Calculated properties

r²SCAN+rVV10 predicts that MoCl5 adsorbed on a full inhibitor layer of aniline (bound by aniline → C6H6N* + ½ H2; 2.6 per nm²), less one molecule per cell, on clean Mo(110) (cell footprint 1.54 nm²) has a closest approach of the molecule's Cl to any surface Mo atom of 2.48 Å, a minimum distance between molybdenum atoms of the molecule and surface molybdenum atoms of 2.53 Å, a z-position of the precursor Mo relative to the top heavy atom of the undisturbed layer of -0.2 Å and an adsorbate net charge from Bader analysis of -2.05 e.